First-principles data

crystal, case, functional, distance from the Mo centre to the nearest ligand P atom [Å], center-to-ligand d_max(Mo–P) [Å], P-Mo-P bond angle (min.) [°], θ_max(P–Mo–P) [°]
gaseous Mo(PF3)5⁻, "doublet, anion of: pentakis(trifluorophosphine)molybdenum", ωB97X-D3(BJ), 2.202, 2.293, 88, 173